First-principles data

In0.51Ga0.31Sn0.18O1.59 glass / r2SCAN with HSE06's shift (remark: a learned potential made the glass) / n at 633 nm: 2.060
amorphous In67Hf21Zn12 oxide / r2SCAN with HSE06's shift (remark: a learned potential made the glass) / n at 633 nm: 2.091
Si-N-H glass (23 at.% N and 6 at.% H, balance Si, ρ = 2.285 g/cm³) / r2SCAN with HSE06's shift (remark: a learned potential made the glass; this method failed a lab check: refractive index) / n at 633 nm: 3.469
amorphous Si51La36Al13 oxide / r2SCAN with HSE06's shift (remark: a learned potential made the glass) / n at 633 nm: 1.738
Zn0.71Zr0.29O1.29 glass / r2SCAN with HSE06's shift (remark: a learned potential made the glass) / n at 633 nm: 2.069
AlLaBOxNy glass (Al:La:B = 65:21:14, O:N = 58:42) / r2SCAN with HSE06's shift (remark: a learned potential made the glass) / n at 633 nm: 1.936
amorphous In67Ga33 oxide / r2SCAN with HSE06's shift (remark: a learned potential made the glass) / n at 633 nm: 2.074
Zn0.61Sn0.39O1.39 glass / r2SCAN with HSE06's shift (remark: a learned potential made the glass) / n at 633 nm: 2.073
Si0.66Al0.21La0.07Zn0.06O1.8 glass / r2SCAN with HSE06's shift (remark: a learned potential made the glass) / n at 633 nm: 1.562
Zn0.54Mg0.27Al0.19O1.095 glass / r2SCAN with HSE06's shift (remark: a learned potential made the glass) / n at 633 nm: 1.843
amorphous In44Zn31Sn13Ga12 oxide / r2SCAN with HSE06's shift (remark: a learned potential made the glass) / n at 633 nm: 2.103
Ga0.36In0.32Zn0.22Hf0.1O1.44 glass / r2SCAN with HSE06's shift (remark: a learned potential made the glass) / n at 633 nm: 2.017
Zn0.42In0.35Sn0.23O1.4 glass / r2SCAN with HSE06's shift (remark: a learned potential made the glass) / n at 633 nm: 2.122
Al0.45Si0.28La0.27O1.64 glass / r2SCAN with HSE06's shift (remark: a learned potential made the glass) / n at 633 nm: 1.732
Zn0.72Ga0.28O1.14 glass / r2SCAN with HSE06's shift (remark: a learned potential made the glass) / n at 633 nm: 1.981
amorphous In51Sn35Ga14 oxide / r2SCAN with HSE06's shift (remark: a learned potential made the glass) / n at 633 nm: 2.070
In0.66Si0.26Ga0.08O1.63 glass / r2SCAN with HSE06's shift (remark: a learned potential made the glass) / n at 633 nm: 1.918
Sn0.45In0.35Zr0.14Ge0.06O1.825 glass / r2SCAN with HSE06's shift (remark: a learned potential made the glass) / n at 633 nm: 2.075
Zn0.56Mg0.26Si0.18O1.18 glass / r2SCAN with HSE06's shift (remark: a learned potential made the glass) / n at 633 nm: 1.817
Ga0.6Sn0.4O1.7 glass / r2SCAN with HSE06's shift (remark: a learned potential made the glass) / n at 633 nm: 1.988
amorphous In50Si30Zn20 oxide / r2SCAN with HSE06's shift (remark: a learned potential made the glass) / n at 633 nm: 1.886
In0.67Sn0.33O1.67 glass / r2SCAN with HSE06's shift (remark: a learned potential made the glass) / n at 633 nm: 2.125
In0.52Ga0.39Al0.09O1.5 glass / r2SCAN with HSE06's shift (remark: a learned potential made the glass) / n at 633 nm: 1.995
amorphous In38Ga29Si18Sn15 oxide / r2SCAN with HSE06's shift (remark: a learned potential made the glass) / n at 633 nm: 1.922
Al0.52Zn0.2Si0.18La0.1O1.49 glass / r2SCAN with HSE06's shift (remark: a learned potential made the glass) / n at 633 nm: 1.724
amorphous Zn39Hf27Sn22Zr12 oxide / r2SCAN with HSE06's shift (remark: a learned potential made the glass) / n at 633 nm: 2.058
Si-N glass (25 at.% N, balance Si, ρ = 2.448 g/cm³) / r2SCAN with HSE06's shift (remark: a learned potential made the glass; this method failed a lab check: refractive index) / n at 633 nm: 3.581
In0.63Ga0.27Zn0.1O1.45 glass / r2SCAN with HSE06's shift (remark: a learned potential made the glass) / n at 633 nm: 2.084
Ga0.63Zn0.32Mg0.05O1.315 glass / r2SCAN with HSE06's shift (remark: a learned potential made the glass) / n at 633 nm: 1.900
Sn0.71In0.2Ga0.09O1.86 glass / r2SCAN with HSE06's shift (remark: a learned potential made the glass) / n at 633 nm: 2.087
silicon-nitrogen-hydrogen glass (50 at.% Si, 10 at.% N and 40 at.% H, ρ = 1.798 g/cm³) / r2SCAN with HSE06's shift (remark: a learned potential made the glass; this method failed a lab check: refractive index) / n at 633 nm: 2.838
In0.75Sn0.25O1.63 glass / r2SCAN with HSE06's shift (remark: a learned potential made the glass) / n at 633 nm: 2.142